Calculated properties

According to r²SCAN+rVV10, CaAu$_2$Bi$_2$ [P2$_1$/m, monoclinic] has a wavelength of the reflectance dip of 490 nm and a reflectance at the dip of 55 %.